Crystal  Space group  Case  Functional  Remark  Result
TaAl2NaO6  R-3, No. 148  -  BEEF-vdW  -  cell volume per atom 11.3 Å³ per atom
SiN2  Pa-3, No. 205  +2.4% biaxial strain in the (001) plane  GFN1-xTB (tight binding)  -  E_strained − E_unstrained 19.08 meV per atom; average in-plane stress (σ_xx + σ_yy)/2 (tensile > 0) 15.64 GPa
CdK4Cl6  R-3c, No. 167  -1.5% biaxial strain in the (0001) plane  GW (G₀W₀@r²SCAN)  -  calculated VBM–CBM gap 6.86 eV
InFeIr2  P4/mmm  P4/mmm order with 33% unlike pairs  DFT-r2SCAN  -  density of states within about 0.4 eV of the Fermi energy 0.586 states/eV per atom; spin polarization near the Fermi level 4.35 %; maximum atom-resolved spin moment 3.214 Bohr magnetons
PbLi4P2  R-3m, No. 166  -  MACE-MPA-0 (machine-learned potential)  -  stiffness matrix element C44 4.00 GPa; Poisson's ratio ν_H in the Hill approximation 0.241
AlPtLaGe  Cmcm, No. 63  +2% uniaxial strain along [010]  TM  -  calculated VBM–CBM gap 0.00 eV
PtNiLi4Se4  Cm, No. 8  -  DFT-PBEsol  -  mean first-shell distance ⟨R⟩ for the Li site 2.809 Å
Tl4Pt3IrSr2  P-4m2, No. 115  -  PET-OMAD-S (machine-learned potential)  -  enthalpy of formation -0.24 eV per atom
Co2ZrMg  Fm-3m, No. 225  +3% biaxial strain in the (110) plane  DFT-r2SCAN  doubtful  E_strained − E_unstrained 20.36 meV per atom
ZrSrSe3  Pnma, No. 62  -  DFT-PBEsol  doubtful: the gap is so narrow that the bands may be inverted  reciprocal of the direction-averaged inverse hole effective mass 0.502 m₀
YCuP2S6  P-31c  -  rev-vdW-DF2  -  cell volume per atom 21.3 Å³ per atom
MgCdSeTe  Pmn21, No. 31  on the lattice of HgMgSeTe  WC  -  m_e* 0.11 m₀